Simulation summary

KSb(PO4)2 in R-3
functional: DD-r2SCANH with spin-orbit coupling
calculated VBM–CBM gap: 7.7 eV

CaCN2 in R-3m
functional: HSE06 hybrid DFT
calculated VBM–CBM gap: 4.9 eV